- K2FeGeTe4 [I-42m], Ag substituting for Fe, 1 in 4: rVV10 total magnetic moment per cell 13 μ_B, maximum atom-resolved spin moment 3.294 μ_B
- MnMoAs [F-43m], (110)-oriented surface, 5.9 Å film: r2SCAN+rVV10 (remark: doubtful) magnetic moment per atom 0.45 μB/atom
- Sn4Ag3MgBa2 [C222]: HSE12 density of electronic states g(E) within roughly 0.4 eV on either side of the Fermi level 0.339 states/eV per atom
- Pt2Fe3 [I4/mmm]: DFT-r2SCAN lattice constant a 2.767 Å, c 17.77 Å, ρ_calc 13.61 g cm⁻³, mean NN distance 2.609 Å, closest atom–atom distance 2.530 Å
- Al2Ti [I41/amd], titanium-site magnesium, 5% Mg: HISS density of electronic states g(E) within roughly 0.4 eV on either side of the Fermi level 0.300 states/eV per atom
- PtRh2Mg [P4/mmm], neutral vacancy on the rhodium sublattice, 32-atom cell: DFT-r2SCAN average outward movement of the atoms coordinating the defect site -0.020 Å, maximum atomic displacement in the host lattice 0.101 Å
- Zn4Cd3S4Se3 [R3m], neutral vacancy on the cadmium sublattice (site 3 of 3), 42-atom cell: DFT-r2SCAN (remark: doubtful: the moment doesn't fit the electron count, so bands are partly filled on this k-mesh) total magnetic moment per cell 0.750 μ_B, maximum atom-resolved spin moment 0.127 μ_B
- Sc4Y5Mg [P4/mmm], (101)-oriented surface, 10.2 Å film: DFT-PBEsol density of electronic states g(E) within roughly 0.2 eV on either side of the Fermi level 1.782 states/eV per atom
- YScIn6 [P4/mmm], Cd substituting for In (next to 8 In and 4 Y), 1 in 24: SevenNet-0 (machine-learned potential) substitution energy E_sub 0.09 eV
- Cs3H2F [Immm], (001)-oriented surface, 6.5 Å film: DFT (LDA) electron affinity 1.32 eV
- Ni6Co3Fe2Mn [P2/m], neutral iron on the cobalt site (next to 4 Co, 2 Fe, 2 Mn and 4 Ni), 24-atom cell, from the pure elements: SevenNet-0 (machine-learned potential) ΔEf 0.03 eV
- W2Ta3 [I4/mmm], neutral vacancy on the tantalum sublattice (8-fold site), 25-atom cell, W-rich: DFT-HSE06 (remark: doubtful: it includes the strain energy of another functional's geometry) ΔEf 5.53 eV
- SnGe2 [Imma], (110)-oriented surface, 9.9 Å film, hydrogen-capped: r2SCAN+rVV10 VBM depth below vacuum 4.78 eV
- Sr4HgPb2 [R-3m], Lu substituting for Sr (7-fold site), 1 in 16: PBE0 (remark: doubtful) theoretical widest band gap in the vicinity of the Fermi level 0.775 eV, theoretical HOMO-LUMO energy gap ΔEHL 0.775 eV, total magnetic moment per cell 1 μ_B
- Nb4GeC2Sb [P-6m2], (11-20) surface, 6.5 Å film: DFT-HSE06 theoretical band-gap energy 0.00 eV
- CoNb2 [I4/mcm], (101)-oriented surface, 9.6 Å film: MS-B86bl density of electronic states g(E) within roughly 0.2 eV on either side of the Fermi level 1.103 states/eV per atom